Formula & Symmetry & Functional & Remark & Result \\
\hline
Rb2TbYS4 & P2/m & hybrid DFT (HSE06) & 4f levels left out & calculated band gap 3.21 eV \\
Bi₂AuY & #129 & r2SCAN+rVV10 & - & reflectance (450 nm) 64 %; reflectance (550 nm) 68 %; reflectance (633 nm) 66 %; reflectance (650 nm) 65 % \\
ZnPt(NH₃)₄(C₂O₄)₂·4H₂O & #71 & r2SCAN+rVV10 & - & cohesive energy with spin-orbit coupling 4.18 eV/atom \\
MoSrBa₂O₆ & #87 & DFT (r2SCAN) & - & hole mass (in the ab plane) 4.0 m_e; hole mass (along c) 9.8 m_e \\
Mn₅TiP₆O₂₄ & #1 & r2SCAN+U & - & electrons per atom (filled shells, O 2p) 5.1; band centre from the valence band top (filled shells, O 2p) -3.80 eV \\
Cs2EuF6 & P-3m1 & DFT (r2SCAN) & - & electron effective mass 37.00 m_e \\
ZnAuAgBa₂ & #11 & DFT (r2SCAN) & - & electrons per atom (filled shells, Zn 3d) 10; band centre from the Fermi level (filled shells, Zn 3d) -7.47 eV \\
Ti3Au2Ga3 & Immm & DFT (r2SCAN) & - & electrons per atom (filled shells, Ga 4p) 2.5; band centre from the Fermi level (filled shells, Ga 4p) -3.41 eV \\
Ba2CmF8 & C2/m & DFT (r2SCAN) & - & volume 15.7 Å³/atom \\
CoSr₂N & #123 & r2SCAN+rVV10 & - & mean Bader basin volume (Sr) 26.2 Å³; mean Bader basin volume (Co) 33.3 Å³; mean Bader basin volume (N) 14.4 Å³ \\
CuTi₅Sb₃ & #193 & DFT (r2SCAN) & - & nearest neighbours (Ti–Cu) 2.57 Å; nearest neighbours (Ti–Ti) 2.74 Å; nearest neighbours (Ti–Sb) 2.77 Å \\
CoCaTe₂O₈ & #65 & r2SCAN+U & - & largest spin moment within a sphere 2.63 μB \\